First-principles data

r²SCAN predicts that tetragonal YAgCa₂ in P4mm (on the lattice of Ca2MgY) has a ρ(300 K) of 42.2 micro-ohm cm.
r²SCAN gives triclinic AlSnKF₆ in P1 (remark: doubtful: this method may have relaxed the cell to another structure than the given one) a lowest zone-center optical phonon frequency (negative if imaginary) of 26.93 cm^-1 and an average electronic part of the relative permittivity of 2.433.